First-principles data

Al$_{8}$SbAs$_{7}$ (F$\bar{4}$3m), Pd atom occupying an Al lattice site, ordered alloy, 16e Wyckoff site, mixed As3Sb1 coordination shell, average bond length 2.49 Å
functional: r2SCAN
remark: this charge state isn't settled
Pd–As nearest-neighbour bond length for charge -1: 2.44 Å
magnitude of the Pd displacement from its lattice site for defect charge -1: 0.22 Å